DFT results

thallium strontium lead fluoride (Tl2Sr3Pb2F12) [C2/m] by DFT-PBEsol → heat of formation -2.94 eV per atom
MgMoO4·H2O [Fddd] by DD-r2SCANH with spin-orbit coupling → calculated electronic band gap 8.72 eV
lead tin fluoride (PbSnF8) [I-4] by r2SCAN+rVV10 → theoretical density 6.54 g/cc, ΔE vs. competing phases 11 meV per atom, atomisation energy per atom 3.75 eV per atom
thallium zinc telluride (Tl2ZnTe2) [P-4m2] by HSE06+D3 → theoretical density 8.07 g/cc, ΔE vs. competing phases 77 meV per atom